Simulation summary

At the rev-vdW-DF2 level, an ordered monolayer of the phosphonic acid C7H9O3P (R-PO(OH)2 → RPO3H* + ½ H2, R = benzyl) on clean gold (111) surface (surface density 4.58 molecules per nm², 2 in each cell) (remark: this kind of calculation missed its lab check; without the herringbone reconstruction) shows a monolayer thickness (from the uncoated surface's top atom to the molecules', not counting H) of 8.4 Å.